First-principles data

Compound & Space group & System & Theory & Remark & Result \\
\hline
monoclinic Sc₂RuSi₂ & C2/m & (001) slab, outermost layer Sc, subsurface Si & DFT-r2SCAN & - & direction-averaged surface stress (tensile positive) 1.4 N/m \\
corundum aluminum oxide & - & Hᵢ diffusion, q = +1 & RPA+ on r²SCAN's orbitals & this method missed its lab check & migration energy for three-dimensional diffusion 0.90 eV \\
orthorhombic Na₃AgO₂ & Ibam & Mg substituting for Na, site 4a at 0 0 0.25, in the growth that favours it most & r²SCAN with HSE06 band edges & - & defect formation energy E^f for a mid-gap Fermi level 1.66 eV \\
tetragonal Ba₂Cu₂CoO₂S₂ & I4/mmm & (101) slab, outermost layer S, subsurface Cu, from the bulk band edges & DFT-HSE06 & - & electron affinity χ 1.70 eV \\
monoclinic Sr₃Ge₂As₄ & P2₁/c & (010) slab, outermost layer Sr₂As, subsurface As, from the bulk band edges & DFT-HSE06 & - & ionization energy 4.28 eV \\
Ca2Al2Sn2O9 & Pbcn & Sn on Ca's site & r²SCAN with HSE06 band edges & further charges may be stable & ZPL energy for hole capture by the 0 charge state 2.96 eV; lattice relaxation energy for hole capture by the 0 charge state 1.07 eV; average phonon energy for hole capture in charge state 0 58 meV; lower limit of the Huang-Rhys parameter for hole capture at q = 0 18.5; classical hole capture barrier (q = 0) 0.83 eV; Eem (radiative h⁺ capture, initial charge 0) 1.89 eV \\
orthorhombic Ba₈IrPt₂Au & Cmmm & (001) slab, outermost layer Ba₂Au, subsurface Pt & DFT-r2SCAN & - & work function 2.42 eV \\
monoclinic ordered TiRhSb₀.₅As₀.₅ & Pm & missing Rh atom, site 1a at 0.24 0 1.0 & DFT-HSE06 & - & transition level ε(2-/3-) measured from the VBM 1.22 eV; transition level ε(2-/3-) measured down from the CBM 0.28 eV \\